Computed values

When an O atom (bonded to 2 In, 1 Ga and 1 Zn; 3.75 Å from the defect) at interstitial H (charge -1; as a hydroxyl; nearest metals In at 2.3 Å, Ga at 2.5 Å, In at 2.5 Å, Ga at 2.8 Å and Zn at 3.0 Å) in amorphous InGaZnO4 (cooled at 3 K/ps) is calculated with r2SCAN (remark: such values missed their lab check; a learned potential made the glass; metals trap two of the electrons, and in HSE06 such forms are almost never as stable as charge +1), the quadrupole coupling C_Q of ¹⁷O is -3.51 MHz and the field-gradient asymmetry η is 0.17.